First-principles data

DD-PBE0 + transition-state theory with r²SCAN prefactors gives interstitial H in amorphous In-Ga oxide (In:Ga = 1:5) (180-atom sample no. 4) (remark: a learned potential made the glass; the activation energy is too high, to judge by measurements) a log D (base 10, D in cm²/s) at 100 °C with E<sub>F</sub> pinned at the CBM and trapping in the -1 charge state of -26.7 and a log D (base 10, D in cm²/s) at 200 °C with E<sub>F</sub> pinned at the CBM and trapping in the -1 charge state of -21.3.